| Crystal | Space group | Case | Method | Remark | Result |
|---|---|---|---|---|---|
| ferroelectric orthorhombic HfO$_2$ | - | point defect Ta$_{\mathrm{Hf}}$, total spin moment of 2 μB in the -1 charge state and 1 μB in the -2 charge state | DFT-HSE06 | one charge is never the lowest (negative U); such energies were too low in their lab check | vertical photoionization energy (electron release from charge -2) 2.43 eV; vertical emission energy if radiative (hole capture at charge -2) 3.65 eV |
| monoclinic ZrO$_2$ | - | point defect Re$_{\mathrm{Zr}}$, M$_{tot}$ = 2 μ_B at q = -1, M$_{tot}$ = 1 μ_B at q = -2, metastable state at q = -1 | DFT-r2SCAN | one charge is never the lowest (negative U); the spin is unsure; such energies were too low in their lab check | vertical photoionization energy (electron release from charge -2) 1.04 eV |
| InGaZnO4 | P2/m | vacancy of Ga, with its cations ordered, net spin 1 μB at charge 0 and 0 μB at charge -1 | DFT-HSE06 | one charge is never the lowest (negative U); the same atoms are lower as another defect; such energies were too low in their lab check | vertical photoionization energy (electron release from charge -1) 2.52 eV; vertical emission energy if radiative (hole capture at charge -1) 0.50 eV |
| β-Ga$_2$O$_3$ | - | point defect C$_{\mathrm{O}}$, O site with Ga coordination number 3 and average bond distance 1.91 Å, supercell moment 1 μB for charge +3, 0 μB for charge +2, metastable atomic arrangement for charge +2 | DFT-r2SCAN | it has rearranged away from the named sites; one charge is never the lowest (negative U); a lower electronic state was found; such energies were too low in their lab check | vertical photoionization energy (electron release from charge +2) 2.84 eV |
| alpha-quartz SiO$_2$ | P3$_2$21, no. 154 | (Mg$_{\mathrm{Si}}$–H$_{\mathrm{i}}$) defect complex, total spin moment of 1 μB in the -2 charge state and 0 μB in the -3 charge state | DFT-r2SCAN | one charge is never the lowest (negative U); the pair isn't bound at some charges; an unsure charge correction; such energies were too low in their lab check | vertical photoionization energy (electron release from charge -3) 3.85 eV; vertical emission energy if radiative (hole capture at charge -3) 2.75 eV |
| beta-Si3N4 | P63/m | Se on N's site, on the N site with 3 Si neighbours at a mean 1.73 Å, net spin 0 μB at charge +1 and 1 μB at charge 0, in a metastable form at charge +1 | HISS | one charge is never the lowest (negative U); such values missed their lab check | vertical photoionization energy (electron release from charge 0) 4.78 eV; vertical emission energy if radiative (hole capture at charge 0) 1.85 eV |
| 4H-SiC | - | (Mg$_{\mathrm{Si}}$–V$_{\mathrm{C}}$) defect complex, at the hexagonal C site and the quasi-cubic Si site, total magnetic moment 1 μB (charge -1) and 0 μB (charge -2), metastable state of charge -1 | DD-r2SCAN | such values missed their lab check | vertical photoionization energy (electron release from charge -2) 0.93 eV; vertical emission energy if radiative (hole capture at charge -2) 2.57 eV; vertical photoionization energy (hole release from charge -1) 3.47 eV |